Calculated properties

With GGA-PBEsol, we obtain for LaCu2BiO2S2 in #99 a ΔHf of -1.42 eV atom⁻¹.
Calculations on Y3Mg2In in #123 with HSE (remark: doubtful: it includes the strain energy of another functional's geometry) yield a ΔHf of -0.32 eV atom⁻¹.
With WC, we obtain for tetragonal CsO2 in #139 a density of states N(E) averaged over approximately EF ± 0.2 eV of 2.238 states/eV per atom, an average Fermi velocity of 1.003 10⁵ m/s, a direction-averaged Drude plasma frequency of 1.874 eV, an in-plane Drude plasma frequency of 1.472 eV, a c-axis unscreened plasma energy of 2.490 eV and a ⟨ρλ⟩ (orientational average) of 13.51 10⁻¹⁶ Ω m².
Calculations on β-BiAsO4 with HSE yield a calculated minimum direct energy gap of 4.587 eV.
With r²SCAN+SOC, we obtain for WMo4 in #12 a volume per atom of 15.7 A^3/atom.
With DFT-LDA, we obtain for Ta8Al in #139 a density of states N(E) averaged over approximately EF ± 0.2 eV of 1.067 states/eV per atom.
With PET-OMat-S (machine-learned potential), we obtain for InVO2 in #166 a volume per atom of 13.7 A^3/atom.
Calculations on Ti3S5O in #157 with HSE06+D3(BJ) yield a hole conductivity effective mass (directional harmonic mean) of 0.578 m0.
With HISS, we obtain for Y3Fe2Hg in P4/mmm (remark: not the ground state; doubtful) a volume per atom of 24.1 A^3/atom.
Calculations on La3InO in #123 with HSE yield a calculated band gap of 0.00 eV. Measurements on La3InO (perovskite, Pm-3m) find a band gap of 0 eV (a metal, no gap).
With r²SCAN, we obtain for InGa2N3 in #156 ((0001)-plane biaxial strain: -1.2%) an out-of-plane strain normal to (0001) of 0.590 %.
With r²SCAN, we obtain for Mg3Y3RhSi2 in #189 a calculated band gap of 0.00 eV.
Calculations on Ca2SiGeO6 in Fm-3m with RPA@r²SCAN yield a ΔHf of -2.79 eV atom⁻¹.
With GGA-PBEsol, we obtain for Lu4S2TeSeH4 in #12 a volume per atom of 15.0 A^3/atom.
With GGA-PBEsol, we obtain for Na3MnH6 in R-3 (-2.4% biaxial strain in the (11-20) plane) a wavenumber of the lowest-lying optical phonon at the Brillouin zone centre (negative if imaginary) of 92.15 1/cm.
Calculations on Cu2InAlS4 in I-42m (-1.5% uniaxial strain along [001]) with r²SCAN yield a wavenumber of the lowest-lying optical phonon at the Brillouin zone centre (negative if imaginary) of 72.81 1/cm.
With GGA-PBEsol, we obtain for AgBiSeF2 in #63 a ΔHf of -1.26 eV atom⁻¹.
With HSE, we obtain for PtS in #131 a calculated band gap of 1.63 eV. As measured, it has an optical gap of 0.8 eV (tetragonal, B17, polycrystal).
Calculations on IrCo7 in #225 (lattice fixed to that of IrRh7) with r²SCAN+rVV10 yield a calculated band gap of 0.00 eV.
With HSE06+D3(BJ), we obtain for La4TeSe3S2 in #6 an arithmetic mean of the Voigt and Reuss shear moduli of 14.95 GPa, a VRH Young's modulus of 39.38 GPa, a highest phonon frequency at q = 0 for the cell used in the calculation of 231.4 1/cm, a ΔH_mix relative to La2Te2S (R-3m) and La2Se2S (R-3m) of 3.885 meV per atom and a Poisson's ratio (Voigt–Reuss–Hill average) of 0.317.
With PET-MAD-S 1.6 (machine-learned potential), we obtain for Sn2Ge3Se6 in #5 a ΔHf of -0.26 eV atom⁻¹.
With GGA-PBEsol, we obtain for CoSb2-type IrN2 (uniaxial [100] strain of +1.5%, laterally clamped) a wavenumber of the lowest-lying optical phonon at the Brillouin zone centre (negative if imaginary) of 173.1 1/cm.
Calculations on CaPd3Au2 in #191 with HSE (remark: doubtful: it includes the strain energy of another functional's geometry) yield a ΔHf of -0.51 eV atom⁻¹.
Calculations on Li3NbSe3Te in #160 with PET-OMAD-S (machine-learned potential) yield a wavenumber of the lowest-lying optical phonon at the Brillouin zone centre (negative if imaginary) of 37.27 1/cm.
Calculations on Cs4Cu4Te3Se in #8 with MACE-MPA-0 (machine-learned potential) yield a volume per atom of 42.3 A^3/atom.
With r²SCAN, we obtain for Sc4Ru in I4/m a ΔHf of -0.31 eV atom⁻¹.
Calculations on CdZr2Au3 in #123 with r²SCAN (remark: doubtful) yield a c-axis unscreened plasma energy of 4.053 eV.
With r²SCAN, we obtain for Ba2ZrTaO6 in #225 an intrinsic resistivity at 300 K of 16.2 micro-ohm cm.
Calculations on NaCa2BiO in #123 with GGA-PBEsol (remark: doubtful) yield a relative permittivity εr (electronic contribution, averaged over directions) of 12.93, a direction-averaged lattice contribution to the thermal conductivity at room temperature of 3.636 W m⁻¹ K⁻¹, an in-plane (⊥ c) lattice thermal conductivity at room temperature of 3.831 W m⁻¹ K⁻¹, a κL,c(300 K) of 3.247 W m⁻¹ K⁻¹, a directionally averaged lattice thermal conductivity at room temperature without isotope scattering of 3.659 W m⁻¹ K⁻¹ and a mean long-wavelength refractive index of 3.596.
Calculations on NiAs-type NbS ((10-10)-plane biaxial strain: +3%) with DFT-LDA yield a density of states N(E) averaged over approximately EF ± 0.2 eV of 0.678 states/eV per atom, an average Fermi velocity of 5.081 10⁵ m/s, an E(ε) − E(0) of 25.89 meV per atom and an average in-plane stress (σxx + σyy)/2 (tensile > 0) of 9.235 GPa.
With r²SCAN, we obtain for NbW2MoC4 in #35 a total EPC strength λ of 0.419 and an electronic mean free path ℓ at room temperature of 8.095 nm.
Calculations on Mg3Pd4In2 in #164 with GGA-PBEsol yield a volume per atom of 16.7 A^3/atom.